| Crystal | Space group | System | Method | Remark | Formation energy [eV] |
|---|---|---|---|---|---|
| CaMg3Zn8 | Cm | neutral Mg vacancy (next to 4 Mg and 12 Zn), 36-atom cell, from the pure elements | SevenNet-l3i5 (machine-learned potential) | - | 0.89 |
| Ga2Al2AsSb3 | Pmm2 | v_Al^{0}, 32-atom cell, chemical potentials of the pure elements | HSE06 | doubtful: it includes the strain energy of another functional's geometry | 3.55 |
| TiSn4S5Se5 | - | neutral Se vacancy (site 4 of 5) in a sheet, 30-atom cell, from the pure elements | r2SCAN+D3(BJ)-ATM | - | 1.49 |
| Cd2GeSe4 | I-42m | Ge_Cd^{0}, 35-atom cell, chemical potentials of the pure elements | HSE06 | - | 1.94 |
| Ga4TeS3 | P3m1 | Te_S^{0} (site 1 of 3), 32-atom cell, chemical potentials of the pure elements | rVV10 | - | 0.93 |
| SnGe11 | P31m | v_Ge^{0} (site 3 of 5), supercell of 36 atoms, under germanium-rich conditions | r2SCAN | - | 2.21 |
| Sr4GeS5 | I4 | v_Ge^{0}, 40-atom cell, chemical potentials of the pure elements | PET-OMAD-S (machine-learned potential) | - | 1.52 |
| ferroelectric alpha-K2ZnBr4 | P21 | v_Br^{0} (site 4 of 4), 28-atom cell, chemical potentials of the pure elements | PBEsol | - | 3.39 |
| GeSi8C | Cm | v_C^{0}, 60-atom cell, chemical potentials of the pure elements | HSE06 | doubtful: it includes the strain energy of another functional's geometry | 1.40 |
| Sc6Sb5Se | C2/m | neutral O interstitial, 36-atom cell, from the pure elements | HSE06 | doubtful: it includes the strain energy of another functional's geometry | -2.55 |
| Ta3Pt | Pm-3n | v_Pt^{0}, supercell of 32 atoms, under tantalum-rich conditions | optPBE-vdW | doubtful: it includes the strain energy of another functional's geometry | 2.92 |
| Mg2TiSn | P4/mmm | neutral N interstitial, 32-atom cell, from the pure elements | r2SCAN | - | -2.41 |